{"formula": "Zr3Pt2RhZn3", "sg": "P-62m, No. 189", "xc": "HISS", "calculated VBM–CBM gap [eV]": 0.00}
{"formula": "In2GaN3", "sg": "P-3m1", "xc": "DFT (PBEsol)", "B_0 [GPa]": 192}
{"formula": "RbClF2", "sg": "C2/m, No. 12", "case": "constrained to the CsClF2 lattice", "xc": "DFT (r2SCAN)", "minimum optical phonon frequency ω_min at the Γ point (imaginary modes negative) [1/cm]": 49.43, "average high-frequency dielectric constant": 1.919, "static refractive index n(0) averaged over directions": 1.385}
{"formula": "BePb2SSe2", "sg": "P-3m1", "xc": "DFT (r2SCAN)", "volume per atom [Å3/atom]": 23.3}